DFT results

HSE gives the neutral point defect Rh_Ga in Li2RhGa in F-43m, No. 216 (32 atoms per supercell) a density of states within about 0.4 eV of the Fermi energy of 0.300 states/eV per atom.

r²SCAN gives RaMg2S3(010) surface in Immm, No. 71 (10.4 Å thick) a γ_surf of 0.48 J/m2.

LDA predicts that Ag substituting for Sn in Pb3SnSe2Te2 in P4mm (1 in 4) (remark: doubtful: it includes the strain energy of another functional's geometry) has a substitution energy of 0.88 eV.

GGA-PBEsol predicts that Be2SnSiSbAs3 in P1, No. 1 has a bulk modulus K of 68 GPa.